{"formula": "tetragonal Zr₂VPtN", "sg": "P4/mmm, #123", "xc": "r2SCAN meta-GGA", "average interband ε₂ between 800 and 2500 nm": 30}
{"formula": "tetragonal Ti₅Fe₄Al", "sg": "P4/mmm, #123", "xc": "r2SCAN meta-GGA", "average interband ε₂ between 800 and 2500 nm": 36}
{"formula": "tetragonal Ta₂VAu₂", "sg": "I4/mmm, #139", "xc": "r2SCAN meta-GGA", "average interband ε₂ between 800 and 2500 nm": 28}
{"formula": "tetragonal SrTiPt₂Al", "sg": "I-4m2, #119", "xc": "r2SCAN meta-GGA", "average interband ε₂ between 800 and 2500 nm": 25}
{"formula": "tetragonal Hf₂Rh₂Au", "sg": "P4/mbm, #127", "xc": "r2SCAN meta-GGA", "average interband ε₂ between 800 and 2500 nm": 43}
{"formula": "HfTa5C4", "sg": "C2/m", "xc": "r2SCAN meta-GGA", "average interband ε₂ between 800 and 2500 nm": 31}
{"formula": "rhombohedral AuTi₃S₆", "sg": "R-3, #148", "xc": "r2SCAN meta-GGA", "average interband ε₂ between 800 and 2500 nm": 12}
{"formula": "orthorhombic Y₃Cu₄Si₄", "sg": "Immm, #71", "xc": "r2SCAN meta-GGA", "average interband ε₂ between 800 and 2500 nm": 18}
{"formula": "orthorhombic La₂CoB₁₀", "sg": "Pbam, #55", "xc": "r2SCAN meta-GGA", "average interband ε₂ between 800 and 2500 nm": 12}
{"formula": "MgIrGa", "sg": "P-6m2", "xc": "r2SCAN meta-GGA", "average interband ε₂ between 800 and 2500 nm": 6.6}
{"formula": "hexagonal NdNiP", "sg": "P6₃/mmc, #194", "xc": "r2SCAN meta-GGA", "average interband ε₂ between 800 and 2500 nm": 20}
{"formula": "epsilon-Cu3Sn", "sg": "Pmmn", "xc": "r2SCAN meta-GGA", "average interband ε₂ between 800 and 2500 nm": 17}